According to PBEsol on r2SCAN+rVV10 geometries, a perovskite (BaTiO3)_8 cell with Al occupying 1 and Ta occupying 1 of the Ti positions (lowest-energy configuration found, zero stress, space group Cm, pseudocubic axes with a ≤ b ≤ c) (remark: this method missed its lab check) has an a-axis high-frequency permittivity ε∞ of 5.77, a bb component of the electronic dielectric tensor of 5.77 and a c-axis electronic dielectric constant of 5.69.

At the transition-state theory on r2SCAN+rVV10 level, the reaction [C2H3O2]* + Ru(EtCp)2 → EtCp* + [C2H3O2]Ru(EtCp) (Ru(EtCp)2 = bis(ethylcyclopentadienyl)ruthenium) at a full inhibitor layer of acetic acid (bound by AcOH + OH* → C2H3O2* + H2O; 3.4 per nm²), less one molecule per cell, on amorphous SiO2 with 4.1 OH per 100 Å² of surface (surface cell area 1.45 nm², p = 10 Pa) (remark: not checked against measurements; from a constrained structure, not a true saddle; one patch of a glass that a learned potential made; the slab has a lower form; with estimated vibrations) shows a log₁₀ of the Arrhenius prefactor for the surface reaction starting from the adsorbed state, in s⁻¹, at 250 °C of 11.1 and a base-10 logarithm of the unimolecular rate constant from the adsorbed state in s⁻¹ at 250 °C of -17.6.

At the HSE06 on r2SCAN+rVV10 geometries level, Al in place of Hf at the 180° domain wall on (010) in polar orthorhombic (Pca21) HfO2 (with the tetragonal pattern reversed and the polar layers in register, which is locally Pbca, at -2% biaxial strain across the polar axis, charge -1, defect at (0, 0, 0) of the non-polar parent's cell, one defect per 52 Å² of wall, wall moving with oxygen crossing the cation plane) (remark: not checked against measurements; uncorrected for its images' field, which can attract the wall) shows an energy barrier for the DW to step through the point defect, easy direction of motion of 0.653 eV, an energy barrier for the domain wall to step through the defect in the harder direction of 0.889 eV, a ΔE_barrier for the DW to pass the defect, overall, easier direction of 1.069 eV and an Ea for domain-wall motion past the defect (overall, hard direction) of 1.080 eV.

At the r2SCAN+rVV10 level, a substrate-free Hf0.5Zr0.5O2 film with a thickness of 5 cation layers, cut parallel to the (111) plane of the polar Pca21 crystal (polar axis c, Hf and Zr in alternate planes, in-plane lattice relaxed, with areas as cut, with 1 × (OH⁻ added on the positive face and H⁺ added on the negative face) per 45 Å² cell) (remark: not checked against measurements) shows an average M–O_2c bond length on the negative polar face of 1.98 angstrom, an average Bader charge of 2-fold cation-coordinated oxygen at the negatively polarized surface of -1.26 e, an average M–O_3c bond length on the negative polar face of 2.14 angstrom, an average Bader charge of 3-fold cation-coordinated oxygen at the negatively polarized surface of -1.33 e, an average M–O_4c bond length on the negative polar face of 2.17 angstrom and an average Bader charge of 4-fold cation-coordinated oxygen at the negatively polarized surface of -1.33 e.

According to transition-state theory on HSE06-D3(BJ)//r2SCAN+rVV10, the ligand transfer F* + SiCl4 → Cl* + SiFCl3, which hands Cl to a top Hf atom (originally bonded to 5 F and 3 O; already with 2 Cl in place of as many F; already 2.8 Å from its original site) on fluorinated monoclinic HfO2(-111), with 18.3 F per nm² (1.31 nm² cell) (remark: r2SCAN+rVV10 missed its lab check on barriers; a higher saddle may lie on the way; the barrier may be largely the molecule's release from another site; the starting surface has a lower form; the surface is metastable, as it has a lower form) has a log10 r (r in s⁻¹ per free site) from the gas phase at 1 Torr, 150 °C of -5.6, a log10 r (r in s⁻¹ per free site) from the gas phase at 1 Torr, 250 °C of -4.4, a log10 r (r in s⁻¹ per free site) from the gas phase at 1 Torr, 350 °C of -3.6, a log10 of the unimolecular rate constant in s⁻¹ at 150 °C, adsorbed state to transition state of -1.4, a log10 of the unimolecular rate constant in s⁻¹ at 250 °C, adsorbed state to transition state of 1.1 and a log10 of the unimolecular rate constant in s⁻¹ at 350 °C, adsorbed state to transition state of 2.8.

According to ωB97M-V//ωB97X-D3(BJ), gaseous PtBr3 (name: platinum tribromide) (remark: not checked against measurements) has a VIE of 9.86 eV, an IP_ad of 9.79 eV, an EA_v of 4.01 eV, an adiabatic electron affinity EA_ad of 4.17 eV and an anion vertical electron detachment energy (VEDE) of 4.25 eV.

According to r2SCAN+rVV10, the band of the bend of SiH bonded to three Si (2 modes per cell) at the reacting site before the step Si-H* + SiMe3(NMe2) → Si-SiMe3* + HNMe2 on H–Si(100)(2×1) with one Si–H bond per dimer atom (A_cell = 1.2 nm²) has an intensity-weighted band center in the harmonic approximation of 619 1/cm and a harmonic frequency with H replaced by D of 458 1/cm.

According to B2GP-PLYP-D3(BJ)//ωB97X-D3(BJ), the gas-phase DEA reaction HfI3 + e⁻ → HfI2⁻ + I (remark: not checked against measurements; includes a large, rough spin-orbit shift) has a thermodynamic energy threshold E_thr at 0 K of 2.30 eV.